When MoWTaZr (Pm) is calculated with r²SCAN, the E_form is 0.08 eV per atom.